Formula; Symmetry; Theory; Remark; Result
hexagonal Na6CoS4; No. 186; HSE06; -; calculated Eg^dir 3.25 eV
orthorhombic K2PtP2; No. 63; HSE06; -; "calculated Eg^dir 1.26 eV; calculated E_gap with SO coupling 1.13 eV; calculated minimum direct band gap with spin-orbit coupling 1.20 eV"
K2CaCl4; Pbam; HSE06; -; "calculated Eg^dir 6.58 eV; calculated E_gap with SO coupling 6.56 eV"
Tl2Pt2O7 pyrochlore; -; HSE06; -; "calculated Eg^dir 1.93 eV; calculated E_gap with SO coupling 1.70 eV; calculated minimum direct band gap with spin-orbit coupling 1.70 eV"
monoclinic SrCa4O5; No. 12; GW (G₀W₀@r²SCAN); -; "calculated Eg^dir 6.64 eV; QP weight at the VBM 0.77; QP renormalization factor Z_CBM 0.85; calculated E_gap with SO coupling 6.28 eV; calculated minimum direct band gap with spin-orbit coupling 6.62 eV"
MgFeF4; C2/c; HSE06; -; calculated Eg^dir 4.05 eV
monoclinic CuSc2NpO8; No. 12; r2SCAN; Its Cu is formally divalent, but has no moment here. Opposed spins weren't tried, and may lie lower and have a far wider gap, so this state and its values may be false; "calculated Eg^dir 0.82 eV; calculated E_gap with SO coupling 0.54 eV"
triclinic V2O3F3; No. 1; HSE06; -; calculated Eg^dir 2.41 eV